Relaxed structures from a DFT study of a neutral Sb atom on Si's site in clean Si(001)-2×1, strained by −1.5% in its plane

They can include metastable forms and reference structures, such as a clean host or a free molecule. Learned potentials proposed many of the starting structures, and made any amorphous part.

A slab (H32SbSi223, net moment 1 μB), relaxed in r2SCAN+rVV10 with the first 64 atoms held:
256
Lattice="15.1441 0 0 0 15.1441 0 0 0 32.5" pbc="T T F"
H 1.122 1.893 6
H 2.664 1.893 6
H 4.908 1.893 6
H 6.45 1.893 6
H 8.694 1.893 6
H 10.236 1.893 6
H 12.48 1.893 6
H 14.022 1.893 6
H 1.122 5.679 6
H 2.664 5.679 6
H 4.908 5.679 6
H 6.45 5.679 6
H 8.694 5.679 6
H 10.236 5.679 6
H 12.48 5.679 6
H 14.022 5.679 6
H 1.122 9.465 6
H 2.664 9.465 6
H 4.908 9.465 6
H 6.45 9.465 6
H 8.694 9.465 6
H 10.236 9.465 6
H 12.48 9.465 6
H 14.022 9.465 6
H 1.122 13.251 6
H 2.664 13.251 6
H 4.908 13.251 6
H 6.45 13.251 6
H 8.694 13.251 6
H 10.236 13.251 6
H 12.48 13.251 6
H 14.022 13.251 6
Si 0 1.893 6.98
Si 3.786 1.893 6.98
Si 7.572 1.893 6.98
Si 11.358 1.893 6.98
Si 0 5.679 6.98
Si 3.786 5.679 6.98
Si 7.572 5.679 6.98
Si 11.358 5.679 6.98
Si 0 9.465 6.98
Si 3.786 9.465 6.98
Si 7.572 9.465 6.98
Si 11.358 9.465 6.98
Si 0 13.251 6.98
Si 3.786 13.251 6.98
Si 7.572 13.251 6.98
Si 11.358 13.251 6.98
Si 0 0 8.354
Si 3.786 0 8.354
Si 7.572 0 8.354
Si 11.358 0 8.354
Si 0 3.786 8.354
Si 3.786 3.786 8.354
Si 7.572 3.786 8.354
Si 11.358 3.786 8.354
Si 0 7.572 8.354
Si 3.786 7.572 8.354
Si 7.572 7.572 8.354
Si 11.358 7.572 8.354
Si 0 11.358 8.354
Si 3.786 11.358 8.354
Si 7.572 11.358 8.354
Si 11.358 11.358 8.354
Si 1.893 3.785 9.723
Si 5.679 3.785 9.73
Si 9.465 3.785 9.722
Si 13.251 3.785 9.73
Si 1.893 7.573 9.723
Si 5.679 7.573 9.73
Si 9.465 7.574 9.722
Si 13.252 7.573 9.73
Si 1.892 11.361 9.721
Si 5.679 11.36 9.73
Si 9.465 11.36 9.723
Si 13.252 11.361 9.729
Si 1.892 15.141 9.721
Si 5.679 15.143 9.73
Si 9.465 15.143 9.723
Si 13.252 15.141 9.729
Si 1.888 1.889 11.089
Si 5.678 1.892 11.107
Si 9.466 1.891 11.093
Si 13.256 1.889 11.103
Si 1.891 5.679 11.092
Si 5.676 5.679 11.105
Si 9.468 5.679 11.091
Si 13.254 5.679 11.106
Si 1.888 9.469 11.089
Si 5.678 9.467 11.107
Si 9.466 9.467 11.093
Si 13.256 9.469 11.103
Si 1.893 13.251 11.096
Si 5.679 13.251 11.11
Si 9.465 13.251 11.096
Si 13.251 13.251 11.11
Si 0.008 1.89 12.477
Si 3.771 1.882 12.466
Si 7.58 1.888 12.475
Si 11.356 1.882 12.466
Si 0.008 5.679 12.478
Si 3.776 5.679 12.473
Si 7.58 5.679 12.468
Si 11.352 5.679 12.473
Si 0.008 9.468 12.477
Si 3.772 9.476 12.466
Si 7.58 9.47 12.475
Si 11.357 9.476 12.466
Si 0.008 13.251 12.478
Si 3.778 13.251 12.478
Si 7.58 13.251 12.478
Si 11.35 13.251 12.478
Si 3.758 3.775 13.834
Si 7.589 3.788 13.842
Si 11.366 3.775 13.834
Si 3.752 7.583 13.834
Si 7.582 7.57 13.842
Si 11.36 7.583 13.834
Si 3.767 -0.001 13.855
Si 7.581 -0.001 13.856
Si 11.344 -0.001 13.854
Si 0.017 3.784 13.851
Si 0.01 7.574 13.851
Si 0.017 11.359 13.854
Si 3.774 11.36 13.855
Si 7.588 11.359 13.856
Si 11.351 11.36 13.854
Si 0.01 15.142 13.854
Si 5.669 3.751 15.17
Si 9.484 3.751 15.224
Si 13.259 3.781 15.204
Si 5.661 7.608 15.171
Si 9.476 7.608 15.224
Si 13.251 7.577 15.204
Si 5.682 11.362 15.203
Si 13.257 11.361 15.204
Si 5.674 15.14 15.204
Si 13.249 15.141 15.204
Si 1.894 3.782 15.257
Si 1.886 7.576 15.257
Si 1.896 11.36 15.257
Si 9.47 11.362 15.255
Si 1.888 15.141 15.258
Si 9.461 15.14 15.255
Si 5.519 5.679 16.458
Si 9.623 5.68 16.532
Si 1.889 1.89 16.644
Si 5.669 1.886 16.576
Si 9.473 1.885 16.649
Si 13.255 1.89 16.569
Si 1.874 5.678 16.64
Si 13.27 5.679 16.563
Si 1.889 9.468 16.644
Si 5.669 9.473 16.577
Si 9.474 9.473 16.649
Si 13.255 9.468 16.569
Si 1.892 13.251 16.647
Si 5.677 13.251 16.575
Si 9.467 13.251 16.648
Si 13.252 13.251 16.573
Si 3.816 1.885 17.987
Si 7.533 1.852 17.975
Si 11.403 1.884 17.984
Si 15.106 1.891 17.985
Si 3.783 5.68 18.001
Sb 7.532 5.679 17.996
Si 11.44 5.68 18.001
Si 15.106 5.677 17.991
Si 3.816 9.472 17.987
Si 7.534 9.509 17.975
Si 11.403 9.472 17.985
Si 15.106 9.468 17.985
Si 15.106 13.25 17.986
Si 3.822 13.251 17.986
Si 7.534 13.25 17.985
Si 11.398 13.252 17.985
Si 3.818 3.775 19.362
Si 11.401 3.775 19.357
Si 15.066 3.781 19.364
Si 3.862 7.582 19.365
Si 11.442 7.584 19.364
Si 15.109 7.575 19.359
Si 3.819 11.362 19.365
Si 7.495 11.377 19.378
Si 11.393 11.362 19.362
Si 15.064 11.358 19.365
Si 3.863 15.14 19.368
Si 7.537 15.126 19.372
Si 11.435 15.141 19.367
Si 15.108 15.143 19.36
Si 7.499 3.62 19.493
Si 7.545 7.739 19.489
Si 1.914 -0.001 20.625
Si 9.49 0.002 20.631
Si 1.868 3.784 20.629
Si 1.913 7.574 20.627
Si 1.867 11.359 20.627
Si 9.448 11.363 20.633
Si 9.482 3.775 20.668
Si 9.527 7.592 20.673
Si 13.28 -0.001 20.848
Si 13.221 11.358 20.848
Si 5.613 3.769 20.894
Si 13.224 3.783 20.851
Si 5.673 7.588 20.892
Si 13.284 7.573 20.852
Si 5.644 11.361 20.856
Si 5.703 15.14 20.855
Si 1.896 1.889 21.977
Si 9.479 1.877 22.006
Si 1.894 5.68 21.974
Si 9.46 5.682 21.994
Si 1.894 9.467 21.977
Si 9.477 9.491 22.012
Si 1.889 13.252 21.977
Si 9.464 13.256 21.981
Si 5.67 1.871 22.294
Si 13.248 1.889 22.265
Si 5.682 5.679 22.284
Si 13.248 5.678 22.26
Si 5.667 9.485 22.294
Si 13.249 9.467 22.265
Si 5.676 13.251 22.273
Si 13.245 13.25 22.26
Si 3.671 1.769 23.542
Si 11.267 1.77 23.547
Si 0.102 2.002 23.518
Si 7.679 1.997 23.534
Si 0.101 5.569 23.516
Si 7.678 5.569 23.539
Si 3.675 5.789 23.528
Si 11.257 5.782 23.527
Si 3.669 9.359 23.54
Si 0.101 9.576 23.52
Si 7.674 9.58 23.54
Si 0.094 13.14 23.518
Si 7.676 13.139 23.526
Si 3.675 13.362 23.528
Si 11.252 13.359 23.521
Si 11.269 9.358 23.551
Si 2.796 3.782 24.273
Si 10.384 3.776 24.277
Si 0.98 7.572 24.269
Si 8.551 7.576 24.285
Si 2.784 11.363 24.277
Si 10.379 11.358 24.279
Si 0.977 15.14 24.268
Si 8.557 15.137 24.281
Si 0.582 3.786 25.009
Si 8.171 3.78 25.02
Si 3.191 7.569 25.024
Si 10.768 7.564 25.021
Si 0.571 11.36 25.014
Si 8.165 11.364 25.026
Si 3.184 15.134 25.031
Si 10.77 15.128 25.03

A slab (H32SbSi223, net moment 1 μB), relaxed in r2SCAN+rVV10 with the first 64 atoms held:
256
Lattice="15.1441 0 0 0 15.1441 0 0 0 32.5" pbc="T T F"
H 1.122 1.893 6
H 2.664 1.893 6
H 4.908 1.893 6
H 6.45 1.893 6
H 8.694 1.893 6
H 10.236 1.893 6
H 12.48 1.893 6
H 14.022 1.893 6
H 1.122 5.679 6
H 2.664 5.679 6
H 4.908 5.679 6
H 6.45 5.679 6
H 8.694 5.679 6
H 10.236 5.679 6
H 12.48 5.679 6
H 14.022 5.679 6
H 1.122 9.465 6
H 2.664 9.465 6
H 4.908 9.465 6
H 6.45 9.465 6
H 8.694 9.465 6
H 10.236 9.465 6
H 12.48 9.465 6
H 14.022 9.465 6
H 1.122 13.251 6
H 2.664 13.251 6
H 4.908 13.251 6
H 6.45 13.251 6
H 8.694 13.251 6
H 10.236 13.251 6
H 12.48 13.251 6
H 14.022 13.251 6
Si 0 1.893 6.98
Si 3.786 1.893 6.98
Si 7.572 1.893 6.98
Si 11.358 1.893 6.98
Si 0 5.679 6.98
Si 3.786 5.679 6.98
Si 7.572 5.679 6.98
Si 11.358 5.679 6.98
Si 0 9.465 6.98
Si 3.786 9.465 6.98
Si 7.572 9.465 6.98
Si 11.358 9.465 6.98
Si 0 13.251 6.98
Si 3.786 13.251 6.98
Si 7.572 13.251 6.98
Si 11.358 13.251 6.98
Si 0 0 8.354
Si 3.786 0 8.354
Si 7.572 0 8.354
Si 11.358 0 8.354
Si 0 3.786 8.354
Si 3.786 3.786 8.354
Si 7.572 3.786 8.354
Si 11.358 3.786 8.354
Si 0 7.572 8.354
Si 3.786 7.572 8.354
Si 7.572 7.572 8.354
Si 11.358 7.572 8.354
Si 0 11.358 8.354
Si 3.786 11.358 8.354
Si 7.572 11.358 8.354
Si 11.358 11.358 8.354
Si 1.893 0 9.725
Si 5.679 0 9.731
Si 9.466 0 9.724
Si 13.251 0 9.732
Si 1.893 3.784 9.726
Si 5.674 3.769 9.723
Si 9.47 3.769 9.715
Si 13.251 3.784 9.734
Si 1.893 7.572 9.727
Si 5.681 7.572 9.728
Si 9.463 7.572 9.721
Si 13.251 7.572 9.734
Si 1.893 11.36 9.726
Si 5.674 11.375 9.723
Si 9.47 11.375 9.715
Si 13.251 11.36 9.734
Si 1.891 1.891 11.099
Si 5.676 1.888 11.116
Si 9.469 1.887 11.103
Si 13.253 1.891 11.112
Si 1.888 5.678 11.097
Si 5.644 5.666 11.086
Si 9.5 5.666 11.073
Si 13.255 5.678 11.112
Si 1.888 9.466 11.097
Si 5.644 9.479 11.086
Si 9.5 9.478 11.073
Si 13.255 9.466 11.112
Si 1.891 13.253 11.099
Si 5.675 13.257 11.117
Si 9.469 13.257 11.103
Si 13.253 13.253 11.112
Si 7.58 5.521 12.377
Si 7.579 9.623 12.377
Si 0.008 1.891 12.484
Si 3.774 1.889 12.483
Si 7.58 1.872 12.481
Si 11.354 1.889 12.483
Si 0.008 5.677 12.487
Si 3.768 5.669 12.489
Si 11.359 5.669 12.49
Si 0.008 9.467 12.487
Si 3.768 9.476 12.49
Si 11.359 9.475 12.491
Si 0.008 13.253 12.484
Si 3.774 13.256 12.483
Si 7.58 13.272 12.481
Si 11.354 13.256 12.483
Si 0.01 0 13.862
Si 3.767 0 13.864
Si 7.582 0 13.873
Si 11.345 0 13.864
Si 7.589 3.742 13.88
Si 0.017 3.783 13.861
Si 3.768 3.778 13.864
Si 11.357 3.778 13.864
Si 0.01 7.572 13.859
Si 3.725 7.572 13.851
Sb 7.583 7.572 13.875
Si 11.386 7.572 13.853
Si 0.017 11.361 13.861
Si 3.768 11.367 13.864
Si 7.589 11.402 13.88
Si 11.357 11.367 13.864
Si 5.671 0 15.215
Si 13.25 0 15.214
Si 5.672 3.779 15.213
Si 13.26 3.783 15.217
Si 13.268 7.572 15.225
Si 5.672 11.366 15.213
Si 13.26 11.361 15.217
Si 1.887 0 15.267
Si 9.466 0 15.268
Si 1.892 3.783 15.27
Si 9.481 3.779 15.267
Si 1.869 7.572 15.278
Si 5.509 7.572 15.339
Si 1.892 11.361 15.27
Si 9.481 11.366 15.267
Si 9.628 7.572 15.393
Si 5.677 1.889 16.587
Si 13.253 1.89 16.583
Si 5.664 5.641 16.62
Si 13.256 5.673 16.584
Si 5.664 9.503 16.621
Si 13.255 9.471 16.584
Si 5.677 13.255 16.586
Si 13.253 13.254 16.583
Si 1.891 1.891 16.657
Si 9.468 1.889 16.66
Si 9.482 5.641 16.696
Si 1.89 5.674 16.659
Si 1.89 9.47 16.658
Si 9.482 9.503 16.696
Si 1.891 13.254 16.657
Si 9.468 13.255 16.661
Si 3.82 1.891 17.997
Si 7.535 1.893 17.995
Si 11.4 1.891 17.997
Si 15.107 1.893 17.997
Si 3.805 5.668 18.02
Si 7.535 5.679 18.01
Si 11.418 5.668 18.02
Si 15.107 5.675 18.001
Si 3.805 9.476 18.02
Si 7.535 9.465 18.01
Si 11.418 9.476 18.02
Si 15.107 9.469 18.001
Si 3.82 13.253 17.997
Si 7.534 13.251 17.995
Si 11.401 13.253 17.997
Si 15.106 13.251 17.997
Si 3.864 0 19.375
Si 7.538 0 19.369
Si 11.438 0 19.376
Si 15.11 0 19.371
Si 3.814 3.774 19.386
Si 7.495 3.78 19.379
Si 11.402 3.774 19.385
Si 15.066 3.782 19.377
Si 3.863 7.572 19.381
Si 7.538 7.572 19.382
Si 11.44 7.572 19.382
Si 15.109 7.572 19.37
Si 3.814 11.37 19.386
Si 7.495 11.364 19.379
Si 11.402 11.371 19.386
Si 15.066 11.362 19.377
Si 1.915 -0.001 20.635
Si 9.488 0 20.633
Si 1.864 3.781 20.645
Si 9.445 3.785 20.638
Si 1.913 7.571 20.638
Si 9.491 7.572 20.64
Si 1.864 11.363 20.645
Si 9.445 11.361 20.638
Si 5.709 0 20.856
Si 13.283 0 20.859
Si 5.65 3.784 20.862
Si 13.229 3.781 20.869
Si 5.706 7.572 20.863
Si 13.285 7.572 20.863
Si 5.65 11.36 20.862
Si 13.229 11.363 20.869
Si 1.891 1.887 21.99
Si 9.466 1.891 21.983
Si 1.892 5.679 21.988
Si 9.467 5.678 21.987
Si 1.892 9.465 21.985
Si 9.467 9.467 21.984
Si 1.891 13.256 21.992
Si 9.466 13.254 21.986
Si 5.681 1.89 22.272
Si 13.255 1.888 22.278
Si 5.679 5.677 22.274
Si 13.253 5.679 22.275
Si 5.679 9.467 22.273
Si 13.254 9.465 22.275
Si 5.681 13.253 22.273
Si 13.255 13.256 22.279
Si 3.684 1.781 23.53
Si 11.254 1.782 23.528
Si 0.105 1.998 23.538
Si 7.677 2 23.528
Si 0.104 5.567 23.535
Si 7.676 5.566 23.53
Si 3.683 5.792 23.531
Si 11.256 5.791 23.531
Si 3.682 9.355 23.528
Si 11.255 9.356 23.529
Si 0.105 9.574 23.532
Si 7.677 9.574 23.527
Si 0.104 13.143 23.54
Si 7.676 13.14 23.531
Si 3.685 13.366 23.532
Si 11.255 13.366 23.531
Si 2.805 3.787 24.275
Si 10.375 3.787 24.273
Si 0.987 7.57 24.279
Si 8.557 7.57 24.274
Si 2.805 11.361 24.275
Si 10.375 11.361 24.273
Si 0.991 15.143 24.286
Si 8.557 15.142 24.276
Si 3.206 0.003 25.028
Si 10.769 0.003 25.023
Si 0.594 3.784 25.023
Si 8.163 3.782 25.018
Si 3.201 7.575 25.023
Si 10.769 7.575 25.021
Si 0.594 11.356 25.023
Si 8.163 11.356 25.018
